HSE06 hybrid DFT run on YSc4AlN6 in Pm, Sn substituting for Sc (site 4 of 4), 1 in 16 (remark: doubtful: it includes the strain energy of another functional's geometry) finished: substitutional energy = 5.51 eV
r2SCAN+SOC run on C2GeSi2Sn in P6_3mc, Sb incorporated on the Sn sublattice (SbSn), 1 in 8 finished: substitutional energy = 1.83 eV
SevenNet-0 (machine-learned potential) run on A15 trivanadium silicide, Mo incorporated on the Si sublattice (Mo_Si), 1 in 8 finished: substitutional energy = 1.86 eV
r2SCAN meta-GGA run on 4H-SiC in P63mc, Cd substituting for Si (site 2 of 2), 1 in 16 (remark: doubtful) finished: substitutional energy = 5.97 eV
optB88-vdW run on stannite-type Cu2HgSnTe4, I incorporated on the Te sublattice (ITe), 1 in 16 (remark: doubtful: it includes the strain energy of another functional's geometry) finished: substitutional energy = -0.31 eV
r2SCAN+SOC run on Nb5Te4 in I4/m, Se substituting for Te, 1 in 12 (remark: doubtful: it includes the strain energy of another functional's geometry) finished: substitutional energy = -0.65 eV
r2SCAN meta-GGA run on nickel monosilicide in Pmmn, Sn incorporated on the Si sublattice (SnSi), 1 in 16 finished: substitutional energy = 1.88 eV
r2SCAN+SOC run on CsCl-type RuV, Y incorporated on the vanadium sublattice (Y_V), 1 in 16 (remark: doubtful: it includes the strain energy of another functional's geometry) finished: substitutional energy = 0.83 eV
PET-OMat-S (machine-learned potential) run on Ga3In2P4Sb in Cm, C incorporated on the P sublattice (CP) (site 4 of 4), 1 in 12 finished: substitutional energy = 2.88 eV
PET-OMat-S+D3(BJ) (machine-learned potential) run on MgPt3O6 in Cmmm, Ca substituting for Mg, 1 in 6 finished: substitutional energy = -1.01 eV
HSE06 hybrid DFT run on GeSe2 in I-42d, Ag substituting for Ge, 1 in 10 (remark: doubtful: it includes the strain energy of another functional's geometry) finished: substitutional energy = 3.52 eV
BEEF-vdW run on CaSnF6 in Fm-3m, Ga substituting for Sn, 1 in 4 (remark: doubtful: it includes the strain energy of another functional's geometry) finished: substitutional energy = 3.03 eV
r2SCAN+D3(BJ)-ATM run on Se2TeY2 in Immm, I incorporated on the Te sublattice (ITe), 1 in 7 finished: substitutional energy = 0.25 eV
DFT-LDA run on Ba2Ag4Bi3Sb in C222, Pb substituting for Bi (5-fold site), 1 in 9 (remark: doubtful: it includes the strain energy of another functional's geometry) finished: substitutional energy = 0.47 eV
HSE06 hybrid DFT run on monoclinic tungstic oxide in P2_1/c, Si incorporated on the W sublattice (SiW) (site 2 of 2), 1 in 8 (remark: doubtful) finished: substitutional energy = 3.79 eV
r2SCAN+SOC run on Ti2NbAl9 in I4/mmm, Sc substituting for Ti, 1 in 8 (remark: doubtful: it includes the strain energy of another functional's geometry) finished: substitutional energy = 0.39 eV
SevenNet-0 (machine-learned potential) run on GaIr3Si4Y2 in P-4m2, Al incorporated on the Ga sublattice (AlGa), 1 in 4 finished: substitutional energy = -0.49 eV
PET-OMat-S (machine-learned potential) run on rutile GeO2 in P42/mnm, Pb substituting for Ge, 1 in 8 finished: substitutional energy = 3.57 eV
r2SCAN meta-GGA run on β-tungsten monoboride, Mo incorporated on the W sublattice (MoW), 1 in 14 finished: substitutional energy = -0.36 eV
r2SCAN meta-GGA run on Sr2InSbO6 in C2/m, F substituting for O (3-fold site), 1 in 18 finished: substitutional energy = 0.14 eV
r2SCAN meta-GGA run on Al2As4BGa in Pmm2, Si incorporated on the Ga sublattice (SiGa), 1 in 4 finished: substitutional energy = 1.68 eV
r2SCAN meta-GGA run on Al3Au4La2Si in P-4m2, Pt incorporated on the Au sublattice (PtAu) (site 1 of 3), 1 in 16 finished: substitutional energy = -0.79 eV
rev-vdW-DF2 run on eta2-CuAl, Bi incorporated on the Al sublattice (next to 5 Al and 6 Cu), 1 out of 15 (remark: doubtful: it includes the strain energy of another functional's geometry) finished: substitutional energy = 1.87 eV
r2SCAN+D3(BJ)-ATM run on tolovkite (IrSSb) in P2_13, F incorporated on the S sublattice (FS), 1 in 8 finished: substitutional energy = 0.32 eV